Calculated properties

[HSE06 hybrid DFT] sapphire (aluminium oxide), N–C defect pair (N_O–C_Al): ε(0/2−) − Ev = 5.40 eV, Ec − ε(0/2−) = 2.70 eV, ε(2−/3−) − Ev = 7.23 eV, Ec − ε(2−/3−) = 0.87 eV
[r2SCAN+rVV10 with HSE06 band edges] MgZnSn2As4 (space group I-4), Fe-for-Sn substitution (Fe_Sn), site 2b at 0 0 0.5: ε(0/1−) − Ev = 0.24 eV, Ec − ε(0/1−) = 0.73 eV
[r2SCAN with HSE06 band edges] bixbyite indium sesquioxide (space group Ia-3), K-for-In substitution (K_In), site 8a at 0 0 0: ε(1−/2−) − Ev = 1.45 eV, Ec − ε(1−/2−) = 1.15 eV
[r2SCAN with HSE06 band edges] palladium diphosphide (PdP2) (space group C2/c), H interstitial (H_i): ε(1+/0) − Ev = 0.86 eV, Ec − ε(1+/0) = 0.14 eV
[DD-RSH-CAM] strontium metaborate (SrB2O4) (space group Pbcn), Si-for-B substitution (Si_B): ε(1+/1−) − Ev = 6.51 eV, Ec − ε(1+/1−) = 2.87 eV
[HSE06 hybrid DFT] monoclinic yttrium(III) oxide (space group C2/m), C-for-O substitution (C_O), site 2a at 0 0 0: ε(4+/3+) − Ev = 2.32 eV, Ec − ε(4+/3+) = 3.28 eV, ε(0/1−) − Ev = 2.90 eV, Ec − ε(0/1−) = 2.71 eV, ε(1−/2−) − Ev = 3.56 eV, Ec − ε(1−/2−) = 2.05 eV
[HSE06 hybrid DFT] ScSbSe3 (space group P21/m), Te on Sb's site: ε(1+/1−) − Ev = 0.34 eV, Ec − ε(1+/1−) = 0.79 eV
[HSE06 hybrid DFT] K3Ge(OH)S3·H2O (space group P-1), F on S's site, site 2i at 0.16 0.89 0.74: ε(1+/1−) − Ev = 2.63 eV, Ec − ε(1+/1−) = 1.64 eV
[r2SCAN with HSE06 band edges] Ba2LaTaO6 (space group P2_1/c), H interstitial (H_i): ε(1+/1−) − Ev = 3.83 eV, Ec − ε(1+/1−) = 1.27 eV
[r2SCAN+rVV10 with HSE06 band edges] AuAlSe2 (space group Ibam), F-for-Se substitution (F_Se): ε(1+/1−) − Ev = 0.38 eV, Ec − ε(1+/1−) = 1.66 eV
[r2SCAN+rVV10 with HSE06 band edges] Ag2GeTeS2 (space group Imm2), Te on Ge's site: ε(1+/0) − Ev = 0.04 eV, Ec − ε(1+/0) = 0.95 eV
[DD-RSH-CAM] SrCa5S6 (space group C2/m), Ca on Sr's site (remark: further charges may be stable): ε(2+/0) − Ev = 0.13 eV, Ec − ε(2+/0) = 4.10 eV
[r2SCAN meta-GGA] m-hafnium dioxide, Y–W defect pair (Y_Hf–W_Hf): ε(1+/0) − Ev = 2.48 eV, ε(0/1−) − Ev = 3.03 eV, ε(1−/2−) − Ev = 4.45 eV
[r2SCAN with HSE06 band edges] BeSnAsP (space group I2_12_12_1), Li-for-Be substitution (Li_Be): ε(0/1−) − Ev = 0.03 eV, Ec − ε(0/1−) = 1.35 eV
[DD-RSH-CAM] Zn2SnSiN4 (space group Pmn2_1), N-site vacancy (V_N), site 2a at 0 0.68 0.33: ε(2+/1+) − Ev = 0.47 eV, Ec − ε(2+/1+) = 2.54 eV
[r2SCAN+rVV10 with HSE06 band edges] copper aluminum telluride (CuAlTe2) (space group I-42d), Te-on-Al antisite (Te_Al): ε(1+/0) − Ev = 0.54 eV, Ec − ε(1+/0) = 1.73 eV, ε(0/1−) − Ev = 1.00 eV, Ec − ε(0/1−) = 1.26 eV, ε(1−/2−) − Ev = 1.48 eV, Ec − ε(1−/2−) = 0.79 eV
[DD-RSH-CAM] Ge3TeSe2 (space group P3m1), H interstitial (H_i): ε(1+/1−) − Ev = 0.43 eV, Ec − ε(1+/1−) = 0.12 eV
[HSE06 hybrid DFT] Hg2As3Br (space group C2/c), Br-site vacancy (V_Br): ε(1+/0) − Ev = 1.45 eV, Ec − ε(1+/0) = 0.01 eV
[HSE06 hybrid DFT] DyBi2O4I (space group P4/mmm), Zr-for-Dy substitution (Zr_Dy) (remark: 4f levels left out): ε(1+/0) − Ev = 2.17 eV, Ec − ε(1+/0) = 0.00 eV
[DD-RSH-CAM] defect chalcopyrite zinc aluminum telluride, Li-for-Zn substitution (Li_Zn): ε(0/1−) − Ev = 0.09 eV, Ec − ε(0/1−) = 2.61 eV
[HSE06 hybrid DFT] ZnSiAsP (space group Cc), C on P's site: ε(0/1−) − Ev = 0.03 eV, Ec − ε(0/1−) = 1.78 eV
[r2SCAN with HSE06 band edges] 2H-copper(I) aluminate, Al self-interstitial (Al_i): ε(3+/2+) − Ev = 1.28 eV, Ec − ε(3+/2+) = 2.21 eV, ε(2+/1+) − Ev = 1.74 eV, Ec − ε(2+/1+) = 1.75 eV, ε(1+/0) − Ev = 2.65 eV, Ec − ε(1+/0) = 0.85 eV
[HSE06 hybrid DFT] barium yttrium oxide (BaY2O4) (space group Pnma), Y-site vacancy (V_Y), site 4c at 0.07 0.25 0.39 (remark: further charges may be stable): ε(1+/1−) − Ev = 1.14 eV, Ec − ε(1+/1−) = 3.71 eV, ε(1−/2−) − Ev = 1.24 eV, Ec − ε(1−/2−) = 3.61 eV, ε(2−/3−) − Ev = 1.54 eV, Ec − ε(2−/3−) = 3.31 eV
[r2SCAN with HSE06 band edges] GaNbO4 (space group C2/m), Si on Ga's site (remark: further charges may be stable): ε(1+/0) − Ev = 4.46 eV, Ec − ε(1+/0) = 0.66 eV